DFT results

Calculations on a Zn atom (neighbours O at 1.98, 2.00, 2.03, 2.10 and 2.40 Å; nearest metal Ga at 2.88 Å; 4.21 Å from the defect) at an O vacancy holding two H (charge +1; as two H on metals; the missing O was bonded to 2 In, 1 Ga and 1 Zn; nearest metals In at 2.1 Å, Zn at 2.2 Å, Ga at 2.3 Å, In at 2.7 Å and Zn at 3.1 Å) in amorphous InGaZnO4 (a-InGaZnO4) with HSE06 on r2SCAN geometries (remark: a learned potential made the glass; the structure isn't a minimum in HSE06; this form is never the stable one in HSE06) yield a s-projected atomic spin population (PAW sphere) of 0.003 electrons, a p-projected spin density integrated over the atomic PAW sphere of 0.005 electrons and a d contribution to the atomic spin moment inside the PAW sphere of 0.005 electrons.